{"formula": "Sr2ScSbO6", "sg": "P21/c", "case": "temperature: 300", "xc": "Boltzmann equation in r2SCAN", "mean phonon thermal conductivity at 300 K calculated with the r2SCAN functional [W/(m·K)]": 3.46, "minimum over directions of the lattice thermal conductivity κl at 300 K from r2SCAN Boltzmann transport [W/(m·K)]": 3.22, "ratio of maximum to minimum directional lattice thermal conductivity at 300 K from the Boltzmann transport equation with the r2SCAN functional": 1.18, "mean relative phonon linewidth at 300 K (r2SCAN) [%]": 2.5, "fraction of the phonon thermal conductivity carried by interband tunneling at 300 K (r2SCAN BTE) [%]": 15}
{"formula": "TeSe", "sg": "P1, No. 1", "xc": "r2SCAN+rVV10", "mass per unit volume [g/cc]": 5.66, "energy relative to competing phases [meV atom⁻¹]": 2, "cohesive energy Ec [eV per atom]": 2.60}
{"formula": "PbSn2GeS4", "sg": "Pmc21", "xc": "DFT (r2SCAN)", "m*_DOS,e [mₑ]": 0.79, "lightest principal electron mass [mₑ]": 0.34, "effective electron mass mn* in the direction of largest mass [mₑ]": 0.60, "splitting between the lowest and next conduction bands at the conduction band minimum [eV]": 0.38, "hole density-of-states effective mass [mₑ]": 0.74, "hole effective mass in the lightest direction [mₑ]": 0.52}
{"formula": "Hg2P2Se6", "sg": "R-3, No. 148", "xc": "a calculation of effective masses (r2SCAN on HSE06+D3's structure, without spin-orbit coupling)", "hole effective mass in the lightest direction [mₑ]": 0.74, "mh* along the heaviest direction [mₑ]": 2.24, "vertical energy spacing from the valence band edge to the next band below [eV]": 0.00, "smallest vertical gap to the next band up among states near the conduction band edge [eV]": 0.46, "closest approach in energy of the top valence band to the next lower band around the VBM [eV]": 0.00, "energy separation between the CBM and the opposite-spin conduction band edge [eV]": 0.00}
{"formula": "Rb4ThO4", "sg": "C2/m", "xc": "DFT (r2SCAN)", "E_f [eV per atom]": -2.17}
{"formula": "MnFe7", "sg": "R-3m, No. 166", "xc": "DFT (r2SCAN)", "atomic volume [A^3/atom]": 12.1}
{"formula": "Yb2Y2Sb3", "sg": "I2_13, No. 199", "xc": "a learned potential, quasi-harmonic to first order, on a structure that the potential relaxed and DFT didn't", "αc (300 K, MLIP) [×10⁻⁶ K⁻¹]": 13.2}
{"formula": "silver subfluoride (Ag2F)", "sg": "P-3m1", "xc": "phonons alone in PBEsol, at 300 K", "electron mean free path λ (300 K) [nm]": 16.9}
{"formula": "SrGaSiH", "sg": "P-3m1, No. 164", "xc": "r2SCAN+D3", "net magnetization [μB/atom]": 0.00}
{"formula": "LaTcSi", "sg": "P4/nmm", "xc": "DFT (r2SCAN)", "300 K resistivity of 8-nm-wide square nanowires calculated with the r²SCAN functional [μΩ cm]": 93.7}
{"formula": "Li5Al3Si2P2", "sg": "I-4m2", "xc": "hybrid DFT (HSE06)", "atomic volume [A^3/atom]": 16.6}
{"formula": "RuBe2", "sg": "I4/mmm, No. 139", "xc": "DFT (r2SCAN)", "net magnetization [μB/atom]": 0.00}
{"formula": "Pt2AlSbO8", "sg": "Imm2, No. 44", "case": "species: H2", "xc": "DFT (r2SCAN)", "energy released on H2 uptake [eV per molecule]": 2.33, "gravimetric H2 uptake in the first step [%]": 0.40}
{"formula": "Hg3PClF5", "sg": "Cm, No. 8", "xc": "r2SCAN+rVV10", "smallest principal value of ħω_p [eV]": 0.08, "flat-surface absorptance averaged over the solar spectrum [%]": 56, "plasmonic FOM (−Re ε/Im ε) at 633 nm": 0.10, "reflectance (633 nm) [%]": 46}
{"formula": "SmHfN2Cl", "sg": "P3m1, No. 156", "xc": "DFT (r2SCAN)", "remark": "4f moments left out", "net magnetization [μB/atom]": 0.00}
{"formula": "SrAlGe", "sg": "P6_3/mmc, No. 194", "xc": "DFT (r2SCAN)", "E_f [eV per atom]": -0.56}
{"formula": "Hf4N3", "sg": "R-3m, No. 166", "xc": "DFT (r2SCAN)", "E_f [eV per atom]": -1.69}
{"formula": "CsMo3S3", "sg": "P63/m", "xc": "r2SCAN+rVV10", "computed E_gap [eV]": 0.00}
{"formula": "Tl3PbCl5", "sg": "P2_12_12_1, No. 19", "xc": "r2SCAN+rVV10", "computed E_gap [eV]": 3.58}
{"formula": "NP-LaPtSn", "xc": "r2SCAN, from the Fermi surface", "directionally averaged Drude plasma energy [eV]": 2.98}
{"formula": "NaLiTe", "sg": "P4/nmm", "xc": "r2SCAN+rVV10", "E_f [eV per atom]": -1.16}
{"formula": "Mg2AuZn3", "sg": "P6_3/mmc, No. 194", "xc": "r2SCAN, for the best-conducting or the mean polarisation", "lowest plasmon energy ħω_p (highest-conductivity or averaged polarization) [eV]": 12.35}
{"formula": "Zr2PCl2", "sg": "R-3m, No. 166", "xc": "DFT (LDA)", "E_f [eV per atom]": -1.77}
{"formula": "Na3(CN2)(N3)", "sg": "P-1, No. 2", "xc": "r2SCAN+rVV10", "net magnetization [μB/atom]": 0.00}
{"formula": "ScTaTcIr", "sg": "F-43m", "xc": "DFT (r2SCAN)", "energy relative to competing phases [meV atom⁻¹]": 93, "electronic DOS g(EF) [per eV per atom]": 0.13}
{"formula": "ZnN2H4Te", "sg": "P21", "xc": "r2SCAN, static, by perturbation theory", "maximum static SHG coefficient for parallel polarizations [pm/V]": 7.08, "powder average of the second-order non-linear coefficient d at zero frequency [pm/V]": 4.72}
{"formula": "Pr6O8Se", "sg": "P-31m, No. 162", "xc": "DFT (r2SCAN)", "E_f [eV per atom]": -3.36}
{"formula": "Tl2TeO3", "sg": "P3, No. 143", "xc": "DFT (r2SCAN)", "lightest principal electron mass [mₑ]": 0.52, "effective electron mass mn* in the direction of largest mass [mₑ]": 1.50, "m*_DOS,e [mₑ]": 1.63, "splitting between the lowest and next conduction bands at the conduction band minimum [eV]": 1.94, "smallest vertical gap to the next band up among states near the conduction band edge [eV]": 1.47, "hole effective mass in the lightest direction [mₑ]": 0.51}
{"formula": "CuNbCl6", "sg": "R3, No. 146", "xc": "the Bethe-Salpeter equation (on r2SCAN's bands)", "Bethe-Salpeter binding energy Eb of the first singlet exciton [eV]": 0.626, "energy separation from S1 to the first bright excitonic state [meV]": 0.000, "total oscillator strength f_tot of the first bright exciton [per nm³]": 1.08, "E(S1) − E(T1) [meV]": 42.9}
{"formula": "TiO(SO4)", "sg": "P2_1/c, No. 14", "xc": "r2SCAN+rVV10", "mass per unit volume [g/cc]": 3.24, "energy relative to competing phases [meV atom⁻¹]": 23, "cohesive energy Ec [eV per atom]": 5.42, "experiment": "TiO(SO4) (orthorhombic, Pmn21): density = 2.96 g/cm³"}
{"formula": "TaO2(ClO2)", "sg": "Cc, No. 9", "xc": "r2SCAN+rVV10", "mass per unit volume [g/cc]": 5.38, "energy relative to competing phases [meV atom⁻¹]": 228, "cohesive energy Ec [eV per atom]": 5.16}
{"formula": "BaSbO3", "sg": "Pm-3m, No. 221", "xc": "DFT (r2SCAN)", "mass per unit volume [g/cc]": 6.70, "energy relative to competing phases [meV atom⁻¹]": 106, "cohesive energy Ec [eV per atom]": 4.78, "electronic DOS g(EF) [per eV per atom]": 0.14}